{"formula": "Si_Al substitution at the CSL Σ9 (221)[1-10] symmetric tilt boundary in NiAl (CsCl structure)", "case": "one solute atom per 0.74 nm²", "xc": "RPBE", "remark": "not checked against measurements; the cut leaves faces that lie above the crystal's plain ones", "free-surface minus interface segregation energy per solute atom (Rice-Wang, negative = embrittling), with the most stable site on either fracture surface [eV]": -0.16}
{"formula": "N solute atom in the Σ9 (221)/[1-10] symmetric tilt GB of face-centred cubic Ir", "case": "one solute atom per 0.89 nm²", "xc": "PBEsol", "remark": "only its sign in r2SCAN was checked against measurements", "free-surface minus interface segregation energy per solute atom (Rice-Wang, negative = embrittling), with the most stable site on either fracture surface [eV]": -2.21}
{"formula": "C solute atom in the Σ7 (321)/[-111] symmetric tilt GB in face-centred cubic Cu", "case": "one solute atom per 0.96 nm²", "xc": "RPBE", "remark": "only its sign in r2SCAN was checked against measurements", "free-surface minus interface segregation energy per solute atom (Rice-Wang, negative = embrittling), with the most stable site on either fracture surface [eV]": -0.08}
{"formula": "Si substituting for Al at the coincidence interface of RuAl(110) with Ta-terminated WC-type TaN(0001)", "case": "one solute atom per 1.51 nm², matched at 6:10 surface cells, rotated by 24.7°, TaN strained by 1.6% and -0.5%", "xc": "RPBE", "remark": "the same calculation in r2SCAN missed its lab check; an idealized interface, with no sites tried inside the TaN; the conductor would break within itself first", "effect of solute on work of separation, per solute atom, Rice-Wang (positive = cohesion-enhancing, negative = embrittling), RuAl-side fracture surface carrying the solute [eV]": 0.10}
{"formula": "interstitial F at the Σ5 (310)[001] symmetric tilt grain boundary in θ-CuAl2", "case": "one solute atom per 0.91 nm²", "xc": "PBEsol", "remark": "not checked against measurements", "Rice-Wang embrittlement energy per solute atom, signed negative for embrittlers and positive for cohesion enhancers, solute not redistributed after cleavage [eV]": -1.47}
{"formula": "S at the bcc Mo Σ9 (114)[1-10] symmetric tilt GB", "case": "one solute atom per 0.84 nm²", "xc": "RPBE", "remark": "only its sign in r2SCAN was checked against measurements", "free-surface minus interface segregation energy per solute atom (Rice-Wang, negative = embrittling), with the most stable site on either fracture surface [eV]": -2.06}
{"formula": "interstitial B at the coincidence interface of C54 TiSi2(001) with Ta-terminated WC-type TaN(0001)", "case": "one solute atom per 1.38 nm², matched at 7:19 surface cells, rotated by 4.2°, TaN strained by -1.2% and -1.8%, with a the shortest axis and c the longest", "xc": "r2SCAN", "remark": "this method missed its lab check; an idealized interface, with no sites tried inside the TaN; the host has moments that may be an artifact; the conductor would break within itself first", "effect of solute on work of separation, per solute atom, Rice-Wang (positive = cohesion-enhancing, negative = embrittling), TaN-side fracture surface carrying the solute [eV]": 0.45, "solute effect on work of separation, ΔW_sep per unit area, solute on the TaN cleavage surface [J m-2]": 0.05}
{"formula": "interstitial C at the coincidence interface of tetragonal MoSi2(110) with Ti(0001)", "case": "one solute atom per 0.71 nm², matched at 4:9 surface cells, rotated by 0.1°, Ti strained by 2.8% and 2.5%", "xc": "PBEsol", "remark": "the same calculation in r2SCAN missed its lab check; an idealized interface, with no sites tried inside the Ti; the conductor would break within itself first", "Δ(2γ_int) per solute atom in the Rice-Wang model, solute on the Ti fracture surface (negative = embrittling) [eV]": 0.05}